BEEF-vdW on rescaled rev-vdW-DF2 geometries predicts that Si-terminated tetragonal MoSi2(112) with one Mo atom 3.1 Å below the surface replaced by Ru (remark: the same calculation in rev-vdW-DF2 missed its lab check on pure metals) has a substitution energy E_sub (Ru on the Mo site, elemental solid reference states) of -0.10 eV and a segregation energy E_seg with respect to the same type of site at a depth of 5.0 Å (negative if this site is favoured) of -0.14 eV.
BEEF-vdW on rescaled rev-vdW-DF2 geometries gives Co/Si-terminated CoSi(100) with one Co atom 0.1 Å below the surface replaced by I (relaxed I position: off-site) (remark: the same calculation in rev-vdW-DF2 missed its lab check on pure metals; the clean slab may be magnetic; metastable, as the impurity lies lower away from the site) an E_sub (I from HI(g) − ½ H2(g), Co to FM bulk Co) of -0.13 eV.